Calculated properties

We ran HSE06 ΔSCF on r2SCAN+rVV10 geometries on a surface Ga atom (bonded to 3 O, and to C of the adsorbate; 0.3 Å above the adsorbate-free surface's top heavy atom) beside reacted AlMe2(OiPr) (split into C4H10AlO (on Ga and O) and CH3 (on Ga)) on bare β-Ga2O3(010) (coverage 0.73 per nm²) (remark: its lab check passed, but had no case like this; the surface is metastable, as it has a lower form; other products may be lower) and found that its core-level Ga 2p3/2 binding-energy shift (relative to the substrate's own line) is -0.07 eV.
When a surface Ga atom (bonded to 3 N, and to F of the adsorbate; 0.1 Å above the adsorbate-free surface's top heavy atom; one of 2 alike) beside reacted SF6 (split into F3S (on N), F (on N) and 2 × F (on Ga)) on bare, unpassivated (10-10) GaN (surface coverage 1.01 nm⁻²) is calculated with r2SCAN ΔSCF on r2SCAN+rVV10 geometries (remark: its lab check passed, but had no case like this; other products may be lower), the core-level Ga 2p3/2 binding-energy shift (relative to the substrate's own line) is 0.43 eV, the initial-state part of the Ga 2p3/2 shift (relative to the substrate's own line) is -0.11 eV and the final-state (screening) part of the Ga 2p3/2 shift (relative to the substrate's own line) is 0.54 eV.